First-principles data

r²SCAN+rVV10 predicts that C20H13N3OS [P-1, #2] has a formation energy from the elements of 0.06 eV per atom.
r²SCAN predicts that BaZn4Ga2 [Cmmm, #65] has a lightness (L*) of 84, an a* of 1, a b* coordinate in CIELAB colour space of -3 and a CIELAB chroma C* of 3.
r²SCAN+U gives LaMo3(BO3)4 [R32, #155] a hydrostatic pressure coefficient of the energy gap of 10.6 meV/GPa, a calculated bandgap volume deformation potential αV of -1.66 eV, a calculated V(∂Eg^dir/∂V) of -1.57 eV, a logarithmic derivative of the magnetic moment with respect to volume of 0.21 and a bulk modulus of elasticity of 156 GPa.
r²SCAN+rVV10 gives tantalum disulphide (TaS2) [R-3m, #166] a DOS(EF) of 0.46 per eV per atom.